Computed values

| crystal | space group | system | functional | remark | ΔEf [eV] |
|---|---|---|---|---|---|
| WCr7 | R-3m, no. 166 | neutral vacant Cr site (next to 7 Cr and 1 W), Cr-rich limit, 32-atom supercell | r2SCAN meta-GGA | doubtful: the cells may be in different spin or electronic states, so their differences needn't come from the stated change | 2.98 |
| Ga2AlNAs2 | Cm, no. 8 | neutral vacant Al site, 36-site supercell, all Δμ = 0 relative to the elemental phases | DFT (PBEsol) | - | 3.66 |
| ScHf3N2 | P-3m1 | neutral N vacancy (next to 4 Hf and 2 Sc), 36-atom cell, from the pure elements | r2SCAN+D3(BJ) | - | 4.34 |
| TaNb2WSe8 | Imm2, no. 44 | neutral W-on-Nb antisite defect, 24-site supercell, all Δμ = 0 relative to the elemental phases | r2SCAN meta-GGA | doubtful: it includes the strain energy of another functional's geometry | 1.06 |
| Ge2Si | Pmm2 | neutral Si-on-Ge antisite (site 8 of 8), 48-atom cell, Si-rich | DFT-LDA | doubtful: it includes the strain energy of another functional's geometry | 0.08 |
| Ag7Cu | I4/mmm, no. 139 | neutral O interstitial, Ag-rich limit, 32-atom supercell | DFT-LDA | doubtful: it includes the strain energy of another functional's geometry | -0.46 |
| ordered Zr0.4Ti0.6N | Immm, no. 71 | neutral B interstitial, 50-site supercell, all Δμ = 0 relative to the elemental phases | DFT (PBEsol) | - | 3.98 |
| NaMo6Se8 | R-3 | neutral Mo vacancy, 30-atom cell, from the pure elements | DFT (PBEsol) | - | 2.43 |
| Ta3MoS7Se | R3m, no. 160 | neutral vacant Ta site (site 3 of 3), 36-site supercell, all Δμ = 0 relative to the elemental phases | OFR2 | doubtful: it includes the strain energy of another functional's geometry | 5.71 |
| BaLaMn2S5 | P4/mmm | neutral S-on-Mn antisite, 36-atom cell, from the pure elements | PET-OMat-S (machine-learned potential) | not the ground state | 1.06 |
| AlSeO4F | P-1, no. 2 | neutral O self-interstitial, 28-site supercell, all Δμ = 0 relative to the elemental phases | optPBE-vdW | doubtful: it includes the strain energy of another functional's geometry | 2.47 |
| Sr2AuAl7 | P4mm, no. 99 | neutral Sr self-interstitial, 40-site supercell, all Δμ = 0 relative to the elemental phases | DFT (PBEsol) | - | 3.37 |
| Sc3CoAg2 | Cmmm | neutral Ag vacancy (next to 6 Ag and 8 Sc), 36-atom cell, from the pure elements | PET-OMat-S (machine-learned potential) | - | 1.39 |
| Nb3Fe7CoAl | P3m1 | neutral Al-on-Fe antisite (next to 6 Fe), 36-atom cell, from the pure elements | HSE06 hybrid DFT | not the ground state; doubtful: it includes the strain energy of another functional's geometry | -0.78 |
| Ag3Al5 | P2/m, no. 10 | neutral Ag-on-Al antisite defect (next to 4 Ag and 8 Al), Ag-rich limit, 32-atom supercell | HSE06 hybrid DFT | doubtful: it includes the strain energy of another functional's geometry | 0.02 |
| Al2AsSb | P3m1 | neutral Sb vacancy (site 1 of 2), 32-atom cell, from the pure elements | r2SCAN meta-GGA | - | 3.66 |
| La4Te2SeS | P2/m, no. 10 | neutral O interstitial, 32-site supercell, all Δμ = 0 relative to the elemental phases | r2SCAN meta-GGA | - | -4.69 |
| Ta8Pt | I4/mmm, no. 139 | neutral vacant Ta site (14-fold site), Ta-rich limit, 27-atom supercell | DFT (PBEsol) | - | 3.25 |
| InSb5Se4Te5 | - | neutral Sb-on-Se antisite defect (site 1 of 4) in a sheet, 30-site supercell, all Δμ = 0 relative to the elemental phases | r2SCAN meta-GGA | - | 1.06 |
| Cs2NH5 | Cm | neutral H vacancy (site 1 of 4), 32-atom cell, from the pure elements | optB86b-vdW | doubtful: it includes the strain energy of another functional's geometry | 0.83 |
| In7GaP4As4 | Pmm2, no. 25 | neutral O interstitial, 32-site supercell, all Δμ = 0 relative to the elemental phases | MACE-MPA-0+D3(BJ) (machine-learned potential) | - | -1.64 |
| AuCuIn2Sn4 | P3m1 | neutral Sn vacancy (next to 3 Au and 3 Cu), 32-atom cell, from the pure elements | SevenNet-0 (machine-learned potential) | - | 0.83 |
| CaTl3 | Pm-3m | neutral B interstitial, 32-atom cell, Ca-rich | r2SCAN+SOC | doubtful: it includes the strain energy of another functional's geometry | 2.40 |
| BaAuAgGe2 | I-4m2, no. 119 | neutral Au self-interstitial, 25-site supercell, all Δμ = 0 relative to the elemental phases | r2SCAN+SOC | doubtful: it includes the strain energy of another functional's geometry | 1.70 |